BaCaRhH5 (P4/nmm) | DFT-r2SCAN | formation energy -0.64 eV per atom
K2HfCl6 (potassium hafnium chloride) (P4/mnc) | DFT-PBE | formation energy -2.01 eV per atom [lab value: K2HfCl6 (Fm-3m): formation enthalpy -1957 kJ/mol (298 K)]
Cs4Ag3SrF12 (Im-3) | DFT-PBE | formation energy -2.23 eV per atom
InCrO3 (indium chromium oxide) (R-3) | r²SCAN+U | formation energy -2.12 eV per atom
SrSiN2 (Pna2_1) | DFT-r2SCAN | formation energy -1.32 eV per atom
NpRh2GaSi (neptunium rhodium gallium silicide) (P4/nmm) | DFT-r2SCAN | formation energy -0.93 eV per atom
Cs2AgAlF6 (cesium silver aluminum fluoride) (R-3m) | DFT-r2SCAN | formation energy -3.06 eV per atom
Rb2LiAlF6 (rubidium lithium aluminum fluoride) (Fm-3m) | r²SCAN0 | formation energy -3.53 eV per atom
NaBF4 (I4_1/a) | r²SCAN0 | formation energy -3.26 eV per atom [lab value: NaBF4 (Cmcm): formation enthalpy -1844.7 kJ/mol (298 K)]
Rb3Fe2F7 (I4/mmm) | r²SCAN+U | formation energy -2.81 eV per atom
LiBO2 (Cmc2_1) | r²SCANh | formation energy -2.56 eV per atom [lab value: LiBO2 (P21/c): formation enthalpy -1032.2 kJ/mol (298.15 K)]
Tm2Ge(TeO6)(TeO3)2 (P3) | r²SCAN+rVV10 | formation energy -2.04 eV per atom
Li2CdSnS4 (lithium cadmium tin sulfide) (Pc) | DFT-r2SCAN | formation energy -1.01 eV per atom
Sc5Ni2Te2 (scandium nickel telluride) (Cmcm) | DFT-PBE | formation energy -0.76 eV per atom
Cs2ZnPdCl6 (Fm-3m) | DFT-r2SCAN | formation energy -1.51 eV per atom
Ti3Ac2Si2O13 (Cm) | DFT-r2SCAN | formation energy -3.35 eV per atom